{"formula": "Y₃Rh₂ZnIn₃", "sg": "P6̄2m", "xc": "PET-OMAD-S (machine-learned potential)", "remark": "without LO-TO splitting", "top optical phonon [cm⁻¹]": 178}
{"formula": "WIrNi₂", "sg": "I4/mmm", "xc": "PBEsol", "remark": "without LO-TO splitting", "top optical phonon [cm⁻¹]": 251}
{"formula": "ordered Mg₀.₂Cd₀.₄Hg₀.₄S", "sg": "C2/m", "xc": "PET-OMAD-S (machine-learned potential)", "remark": "without LO-TO splitting", "top optical phonon [cm⁻¹]": 260}
{"formula": "NiCu₂Al₄", "sg": "Cmmm", "xc": "HSE06", "remark": "without LO-TO splitting", "top optical phonon [cm⁻¹]": 369}
{"formula": "ordered Ta₀.₅Nb₀.₅W₃", "sg": "P4/mmm", "xc": "PET-MAD-S 1.6 (machine-learned potential)", "remark": "without LO-TO splitting", "top optical phonon [cm⁻¹]": 224}
{"formula": "Ba₂SrSb₂", "sg": "P3̄m1", "xc": "PET-OMat-S (machine-learned potential)", "remark": "without LO-TO splitting", "top optical phonon [cm⁻¹]": 112}
{"formula": "Pb4Po3Te", "sg": "Pm-3m", "xc": "PBEsol", "remark": "without LO-TO splitting", "top optical phonon [cm⁻¹]": 72}
{"formula": "HfTiMo2Si4", "sg": "Pmm2", "xc": "PET-OMat-S (machine-learned potential)", "remark": "without LO-TO splitting", "top optical phonon [cm⁻¹]": 409}
{"formula": "Gd₃Co₂Zn", "sg": "P4/mmm", "xc": "r2SCAN", "remark": "without LO-TO splitting", "top optical phonon [cm⁻¹]": 155}
{"formula": "NbRu₇", "sg": "Fm3̄m", "xc": "PET-OMat-S (machine-learned potential)", "remark": "without LO-TO splitting", "top optical phonon [cm⁻¹]": 192}
{"formula": "Rh₇Ag", "sg": "Fm3̄m", "xc": "PBEsol", "remark": "without LO-TO splitting", "top optical phonon [cm⁻¹]": 259}
{"formula": "Ti3Se2Te4", "sg": "P-3m1", "xc": "HSE06+D3(BJ)", "remark": "without LO-TO splitting", "top optical phonon [cm⁻¹]": 331}